crystal & symmetry & case & functional & remark & result \\
\hline
rhombohedral Cd$_{3}$HgZn$_{3}$S$_{7}$ & R3m, no. 160 & point defect $\mathrm{V_{Zn}}^{×}$ (site 3 of 3), 42-atom supercell & r²SCAN & doubtful: the moment doesn't fit the electron count, so bands are partly filled on this k-mesh & net spin moment of the cell 1.785 μB; largest spin moment on one atom 0.305 μB \\
trigonal Hf$_{3}$S$_{5}$Te & P31m, no. 157 & point defect $\mathrm{V_{Hf}}^{×}$, 54-atom supercell & rVV10 & doubtful: the moment doesn't fit the electron count, so bands are partly filled on this k-mesh & net spin moment of the cell 0.505 μB; largest spin moment on one atom 0.358 μB \\
monoclinic CsAuI$_{4}$O$_{12}$ & C2, no. 5 & point defect $\mathrm{N_{O}}$ (site 3 of 6), x_N = 8.33% & PBEsol+SOC & - & net spin moment of the cell 0.994 μB; largest spin moment on one atom 0.541 μB; largest orbital moment on one atom, in size 0.012 μB \\
scheelite ZrGeO$_{4}$ & - & point defect $\mathrm{Co_{Zr}}$, x_Co = 25% & LDA+U & - & net spin moment of the cell 5 μB; largest spin moment on one atom 3.143 μB \\
Fe2PtNi & I4/mmm & Zn substituting for Fe, 1 in 16 & N12 & doubtful & net spin moment of the cell 46.65 μB \\
4H-SnS2 & P63mc & Mo substituting for Sn, 1 in 8 & rVV10 & doubtful: the moment doesn't fit the electron count, so bands are partly filled on this k-mesh & net spin moment of the cell 0.624 μB; largest spin moment on one atom 0.330 μB \\
rhombohedral YHBr$_{2}$ & R3m, no. 160 & point defect $\mathrm{V_{H}}^{×}$, 28-atom supercell & rVV10 & - & net spin moment of the cell 1 μB; largest spin moment on one atom 0.083 μB \\
thortveitite (Sc$_{2}$Si$_{2}$O$_{7}$) & C2/m, no. 12 & point defect $\mathrm{Sr_{Sc}}$, site fraction 1/6 & GGA-PBEsol & - & net spin moment of the cell 0.999 μB; largest spin moment on one atom 0.163 μB \\